Simulation summary

1. unsupported (112) nanosheet comprising 8 cationic layers of t-Hf0.5Zr0.5O2 (P42/nmc), indexed using lattice parameters 3.6, 3.6 and 5.2 Å, alternating planes of hafnium and zirconium, uptake of 3 NH3 per 37 Å² cell on each face: r²SCAN on r²SCAN+rVV10 geometries (remark: not checked against measurements; it may have no barrier to the lower form; some molecules are loosely bound and turn easily; sensitive to the arrangement of H; only metastable) magnitude of the difference between its faces' vacuum levels 0.02 eV
2. freestanding HfO2 membrane with (100) faces and 6 cation layers, derived from the polar oIII polymorph (Pca2_1), polar axis along c, 1 HF adsorbed on each surface per 25 Å² cell: r²SCAN+rVV10 (remark: not checked against measurements; sensitive to the arrangement of H) magnitude of the difference between its faces' vacuum levels 0.00 eV, change in ionisation energy from the bare film (from the bulk band edge, mean of both faces) 0.04 eV